HfRh3Ge2 (P63/mmc) by r2SCAN meta-GGA → mass density 11.56 g cm⁻³, ΔE vs. competing phases 9 meV per atom, E_coh 5.86 eV/atom, DOS at the Fermi level 0.26 per eV per atom
Al28CCu4Sr8 (Pmm2), spin-unpolarized by r2SCAN meta-GGA → mass density 3.30 g cm⁻³, E_coh 3.56 eV/atom, DOS at the Fermi level 0.30 per eV per atom
C36Ga11LuN12Si36 (Cm) by r2SCAN meta-GGA → mass density 4.16 g cm⁻³, ΔE vs. competing phases 68 meV per atom, E_coh 5.97 eV/atom
AsCu3Te4 (I-42m) by r2SCAN meta-GGA → mass density 6.08 g cm⁻³, ΔE vs. competing phases 6 meV per atom, E_coh 3.02 eV/atom, DOS at the Fermi level 0.29 per eV per atom
O5S2Ti2Y2 (I4/mmm) by r2SCAN meta-GGA → mass density 4.25 g cm⁻³, ΔE vs. competing phases -34 meV per atom, E_coh 6.63 eV/atom
CrNi2Se4 (Cm) by r2SCAN meta-GGA → mass density 6.41 g cm⁻³, ΔE vs. competing phases 44 meV per atom, E_coh 3.76 eV/atom, DOS at the Fermi level 0.38 per eV per atom
NiRe (Pm-3m) by r2SCAN meta-GGA → mass density 16.22 g cm⁻³, ΔE vs. competing phases 431 meV per atom, E_coh 5.75 eV/atom, DOS at the Fermi level 1.43 per eV per atom
C2CeNi (Amm2) by r2SCAN meta-GGA → mass density 7.02 g cm⁻³, ΔE vs. competing phases -46 meV per atom, E_coh 6.30 eV/atom, DOS at the Fermi level 0.45 per eV per atom
HfTa3Si2 (Fmm2) by r2SCAN meta-GGA → mass density 13.02 g cm⁻³, ΔE vs. competing phases 34 meV per atom, E_coh 7.24 eV/atom, DOS at the Fermi level 0.54 per eV per atom
IrMoO6 (P21/c) by r2SCAN meta-GGA → mass density 6.27 g cm⁻³, ΔE vs. competing phases 123 meV per atom, E_coh 5.00 eV/atom, DOS at the Fermi level 0.15 per eV per atom
Fe3Pt4Cu (P4/mmm) by r2SCAN meta-GGA → mass density 15.18 g cm⁻³, ΔE vs. competing phases 14 meV per atom, E_coh 5.40 eV/atom, DOS at the Fermi level 0.51 per eV per atom
phoenicochroite (CrO5Pb2) by r2SCAN meta-GGA → mass density 6.98 g cm⁻³, ΔE vs. competing phases -30 meV per atom, E_coh 4.59 eV/atom [observed: density = 7.073 g/cm³ (phoenicochroite, from unit cell, X-ray)]
Al2AsSe (P4/mmm) by r2SCAN meta-GGA → mass density 4.56 g cm⁻³, ΔE vs. competing phases 302 meV per atom, E_coh 3.58 eV/atom, DOS at the Fermi level 0.20 per eV per atom
T1-Mo5Si3 by r2SCAN meta-GGA → mass density 8.23 g cm⁻³, ΔE vs. competing phases -28 meV per atom, E_coh 5.66 eV/atom, DOS at the Fermi level 0.50 per eV per atom [observed: density = 8.24 g/cm³ (tetragonal)]
Cu2AlSe3 (Imm2) by r2SCAN+rVV10 → mass density 5.17 g cm⁻³, ΔE vs. competing phases -1 meV per atom, E_coh 3.91 eV/atom, DOS at the Fermi level 0.52 per eV per atom
CuMg8Al15O32 (R-3m) by PBE0 → mass density 3.69 g cm⁻³, ΔE vs. competing phases 9 meV per atom
C2TaTi3 (R-3m) by r2SCAN+rVV10 → mass density 7.27 g cm⁻³, ΔE vs. competing phases 65 meV per atom, E_coh 7.12 eV/atom, DOS at the Fermi level 0.72 per eV per atom
MgSO4·H2O (C2/c) by r2SCAN+rVV10 → mass density 2.64 g cm⁻³, ΔE vs. competing phases -26 meV per atom, E_coh 4.49 eV/atom [observed: density = 2.57 g/cm³]
zircon-type CrHoO4 by r2SCAN+U → mass density 6.00 g cm⁻³, ΔE vs. competing phases -6 meV per atom
Fe8VZr3 (R3m) by r2SCAN meta-GGA → mass density 7.42 g cm⁻³, ΔE vs. competing phases 45 meV per atom, E_coh 5.06 eV/atom, DOS at the Fermi level 0.82 per eV per atom
zincospiroffite (O8Te3Zn2) by r2SCAN meta-GGA → mass density 5.54 g cm⁻³, ΔE vs. competing phases -15 meV per atom, E_coh 3.78 eV/atom
GdF3 (Fm-3m) by r2SCAN meta-GGA → mass density 8.10 g cm⁻³, ΔE vs. competing phases 245 meV per atom, E_coh 5.83 eV/atom [observed: GdF3 (orthorhombic YF3 type, Pnma): density = 7.047 g/cm³ (X-ray density, X-ray diffraction)]
Hg3Mg8RuS12 (P1) by r2SCAN meta-GGA → mass density 3.84 g cm⁻³, E_coh 3.45 eV/atom
InO3Y (Pnma) by r2SCAN+rVV10 → mass density 6.52 g cm⁻³, ΔE vs. competing phases 33 meV per atom, E_coh 5.97 eV/atom
B2 AlPd by DFT (PBEsol) → mass density 7.87 g cm⁻³, ΔE vs. competing phases 40 meV per atom, DOS at the Fermi level 0.31 per eV per atom [observed: density = 7.812 g/cm³ (cubic, phase stable above 1128 K, X-ray)]
O48Si23V (C2) by r2SCAN meta-GGA → mass density 2.65 g cm⁻³, ΔE vs. competing phases 14 meV per atom, E_coh 6.44 eV/atom
BaMg2O3 (C2/m) by r2SCAN meta-GGA → mass density 4.04 g cm⁻³, ΔE vs. competing phases 163 meV per atom, E_coh 5.07 eV/atom
Sm3SbO7 (Cmcm) by r2SCAN meta-GGA → mass density 7.36 g cm⁻³, ΔE vs. competing phases -66 meV per atom
Heusler Co2FeGe (Fm-3m) by r2SCAN meta-GGA → mass density 8.82 g cm⁻³, ΔE vs. competing phases -23 meV per atom, E_coh 4.70 eV/atom, DOS at the Fermi level 0.15 per eV per atom
Al31Bi16FeP16 (C2) by r2SCAN+rVV10 → mass density 4.85 g cm⁻³, ΔE vs. competing phases 108 meV per atom, E_coh 3.68 eV/atom
epsilon-Ti2N (P42/mnm) by r2SCAN meta-GGA → mass density 4.95 g cm⁻³, ΔE vs. competing phases -53 meV per atom, E_coh 6.17 eV/atom, DOS at the Fermi level 0.45 per eV per atom [observed: density = 4.913 g/cm³ (X-ray density)]
Ca2HgSe4Zn (I-42m) by r2SCAN meta-GGA → mass density 4.53 g cm⁻³, ΔE vs. competing phases 210 meV per atom, E_coh 3.26 eV/atom